First-principles data

With HSE03, we obtain for Pt substituting for Pd in PdBiSe (P213) (1 in 8) a density of states within about 0.4 eV of the Fermi level of 0.354 states/eV per atom. Calculations on Ni substituting for Cr in CrN (I4/mmm) (1 in 16) with HISS yield a density of states within about 0.4 eV of the Fermi level of 0.077 states/eV per atom, a spin polarisation near the Fermi level of -18.20 %, a net spin moment of the cell of 1.986 μB and a largest spin moment on one atom of 2.623 μB. With DFT (PBEsol), we obtain for Pt3Se4 (I41/amd) a density of states within about 0.4 eV of the Fermi level of 0.353 states/eV per atom. With r²SCAN+SOC, we obtain for Ga4Zr5 (P63/mcm) a density of states within about 0.4 eV of the Fermi level of 0.843 states/eV per atom. With DFT (r2SCAN), we obtain for Mo10B5C (F222) (far configuration) a density of states within about 0.4 eV of the Fermi level of 0.521 states/eV per atom. Calculations on the H_O defect in rutile RuO2 (1 in every 16 substituted) with hybrid DFT (HSE06) yield a density of states within about 0.4 eV of the Fermi level of 0.248 states/eV per atom. With hybrid DFT (HSE06), we obtain for In9LaCa2 (P4/mmm) a density of states within about 0.4 eV of the Fermi level of 0.429 states/eV per atom. Calculations on the Mo_Ir defect in Ir3Sr5O12 (P-62m) (1 in every 6 substituted) with r²SCAN+D3(BJ) (remark: doubtful: the cells may be in different spin or electronic states, so their differences needn't come from the stated change) yield a density of states within about 0.4 eV of the Fermi level of 0.278 states/eV per atom. With r²SCAN+SOC, we obtain for Hf3ZrC2Sn2 (P3m1) a density of states within about 0.4 eV of the Fermi level of 0.346 states/eV per atom. Calculations on the Zn_Ni defect in Ni2LaMgSi2 (C2/m) (1 in every 8 substituted) with DFT-LDA yield a density of states within about 0.4 eV of the Fermi level of 0.554 states/eV per atom. With r²SCAN+D3(BJ)+SOC, we obtain for PdBaP (P213) a density of states within about 0.4 eV of the Fermi level of 0.412 states/eV per atom. Calculations on Bi4Y5Se (I4/m) with hybrid DFT (HSE06) yield a density of states within about 0.4 eV of the Fermi level of 0.217 states/eV per atom. Calculations on a neutral O interstitial in Fr3As (P63/mmc) (24-atom cell) with HISS yield a density of states within about 0.4 eV of the Fermi level of 0.920 states/eV per atom. With DFT (r2SCAN), we obtain for Ga6Pd5NiHf6 (P-6) (small pair separation) a density of states within about 0.4 eV of the Fermi level of 0.368 states/eV per atom and an interaction energy of the pair (negative for attraction) of -0.059 eV. With DFT (r2SCAN), we obtain for Ti substituting for Sc (next to 4 Pt and 4 Rh) in Sc3Rh2Pt (P4/mmm) (8.33% Ti) a density of states within about 0.4 eV of the Fermi level of 0.544 states/eV per atom. With DFT (PBEsol), we obtain for the neutral W_Ru defect in RuWGe2 (Fm-3m) (32-site supercell) a density of states within about 0.4 eV of the Fermi level of 0.887 states/eV per atom. Calculations on the neutral Zr_Te defect (site 4 of 7) in Zr3HfSTe7 (P3m1) (48-site supercell) with optPBE-vdW yield a density of states within about 0.4 eV of the Fermi level of 0.432 states/eV per atom. With DFT (r2SCAN), we obtain for the neutral Au_Pd defect (site 5 of 5) in AuPd14Zr (P4/mmm) (32-site supercell) a density of states within about 0.4 eV of the Fermi level of 1.064 states/eV per atom. Calculations on a neutral Ni vacancy in Ni2H (P-3m1) (27-atom cell) with DFT (PBEsol) yield a density of states within about 0.4 eV of the Fermi level of 1.357 states/eV per atom, a spin polarisation near the Fermi level of -17.32 % and a largest spin moment on one atom of 0.199 μB. Calculations on AgCo (P-3m1) with hybrid DFT (HSE06) (remark: doubtful: the run may have ended in a false, metastable or unconverged electronic or spin state) yield a density of states within about 0.4 eV of the Fermi level of 0.310 states/eV per atom, a spin polarisation near the Fermi level of -28.96 % and a largest spin moment on one atom of 2.215 μB. Calculations on Ga6PtSr (P4/mmm) with DFT (PBEsol) yield a density of states within about 0.4 eV of the Fermi level of 0.293 states/eV per atom. Calculations on the Ge_As defect in Cu3AsSSe3 (Cm) (1 in every 4 substituted) with DFT (PBEsol) yield a density of states within about 0.4 eV of the Fermi level of 0.383 states/eV per atom. Calculations on Y4Ag (I4/mmm) with MS-B86bl yield a density of states within about 0.4 eV of the Fermi level of 1.445 states/eV per atom. Calculations on Ga4Ni3RuY2 (P-4m2) with HSE12s yield a density of states within about 0.4 eV of the Fermi level of 0.408 states/eV per atom.